Calculations on Zr₃GeN [Cmcm] with r²SCAN yield a density of 7.09 g/cm³, an energy above competing phases of -38 meV/atom, a cohesive energy of 6.45 eV/atom and a states at Fermi level of 0.44 per eV per atom. With r²SCAN, we obtain for Hf₂ZrGaN [Cmcm] a density of 10.65 g/cm³, an energy above competing phases of 5 meV/atom, a cohesive energy of 6.35 eV/atom and a states at Fermi level of 0.49 per eV per atom. Calculations on Sc₄Ni₃Al₁₆ [P4/mmm] with r²SCAN yield a density of 3.50 g/cm³, an energy above competing phases of 31 meV/atom, a cohesive energy of 4.31 eV/atom and a states at Fermi level of 0.23 per eV per atom. Calculations on PbTaSe2 [P-6m2] with r2SCAN+rVV10 yield a density of 9.90 g/cm³, an energy above competing phases of 61 meV/atom, a cohesive energy of 4.92 eV/atom and a states at Fermi level of 0.36 per eV per atom. With r²SCAN, we obtain for CuMg2InSe4 [I-4] a density of 4.43 g/cm³, an energy above competing phases of 20 meV/atom and a cohesive energy of 3.47 eV/atom. Calculations on Ag₂SnTeS₂ [Imm2] with r²SCAN yield a density of 5.34 g/cm³, an energy above competing phases of 38 meV/atom and a cohesive energy of 3.12 eV/atom. With r2SCAN+rVV10, we obtain for Pr₄GeSbTe₂ [P2/m] a density of 6.58 g/cm³, an energy above competing phases of 4 meV/atom and a states at Fermi level of 0.27 per eV per atom. With r²SCAN, we obtain for CaLa₂C [P-3m1] a density of 4.31 g/cm³ and a cohesive energy of 4.54 eV/atom. Calculations on Ta₄BeAl [P4/mcc] with r²SCAN yield a density of 13.22 g/cm³, an energy above competing phases of 1 meV/atom, a cohesive energy of 6.78 eV/atom and a states at Fermi level of 0.47 per eV per atom. With r²SCAN, we obtain for Dy₂Cr₂Fe₁₂Al₃ [R-3m] a density of 7.40 g/cm³, an energy above competing phases of 141 meV/atom and a states at Fermi level of 0.66 per eV per atom. With r2SCAN+rVV10, we obtain for Mg2ZnTe3 [Cc] a density of 4.35 g/cm³, an energy above competing phases of 14 meV/atom and a cohesive energy of 2.97 eV/atom. With r²SCAN, we obtain for Na₂Mn₃O₇ [P-1] a density of 3.95 g/cm³, an energy above competing phases of -62 meV/atom and a cohesive energy of 4.70 eV/atom. With r2SCAN+rVV10, we obtain for Mg₇Au₂In [I4/mmm] a density of 5.24 g/cm³, an energy above competing phases of 32 meV/atom, a cohesive energy of 2.62 eV/atom and a states at Fermi level of 0.33 per eV per atom. With rev-vdW-DF2, we obtain for aluminum monosulfide (AlS) [P6₃/mmc] a density of 2.25 g/cm³ and an energy above competing phases of 22 meV/atom. Calculations on Sc4O4TeS2 [Amm2] with r²SCAN yield a density of 4.29 g/cm³, an energy above competing phases of 197 meV/atom and a cohesive energy of 6.08 eV/atom. With r2SCAN+rVV10, we obtain for Hf₂Sb₃Te [Cm] a density of 9.57 g/cm³, an energy above competing phases of 26 meV/atom, a cohesive energy of 4.65 eV/atom and a states at Fermi level of 0.39 per eV per atom. With r²SCAN, we obtain for D022 TaNi₃ a density of 12.35 g/cm³, an energy above competing phases of -73 meV/atom, a cohesive energy of 5.82 eV/atom and a states at Fermi level of 0.36 per eV per atom. Calculations on Fe6Ga2Al [C2/m] with r²SCAN yield a density of 7.40 g/cm³, an energy above competing phases of 27 meV/atom, a cohesive energy of 4.27 eV/atom and a states at Fermi level of 0.41 per eV per atom. With r²SCAN, we obtain for La2Ir2Sn [C2/c] a density of 10.93 g/cm³, an energy above competing phases of -12 meV/atom, a cohesive energy of 5.92 eV/atom and a states at Fermi level of 0.57 per eV per atom. With r²SCAN, we obtain for La₅AuIn₂ [I4/mcm] a density of 7.22 g/cm³, an energy above competing phases of 46 meV/atom, a cohesive energy of 4.04 eV/atom and a states at Fermi level of 1.14 per eV per atom. With r²SCAN, we obtain for LiGd₂RuO₆ [P2₁/c] a density of 7.47 g/cm³, an energy above competing phases of -22 meV/atom and a cohesive energy of 5.96 eV/atom. With r²SCAN, we obtain for Ir₄Cu [I4/m] a density of 20.11 g/cm³, an energy above competing phases of 50 meV/atom, a cohesive energy of 6.40 eV/atom and a states at Fermi level of 0.82 per eV per atom. With r²SCAN, we obtain for yttrium scandate (YScO₃) [P6₃cm] a density of 4.52 g/cm³, an energy above competing phases of 24 meV/atom and a cohesive energy of 7.18 eV/atom. Experimentally, YScO3 (perovskite, Pnma) has a density of 4.931 g/cm³ (from unit-cell volume). Calculations on Ra₃Y₄O₉ [R32] with r²SCAN yield a density of 6.98 g/cm³, an energy above competing phases of -19 meV/atom and a cohesive energy of 6.30 eV/atom.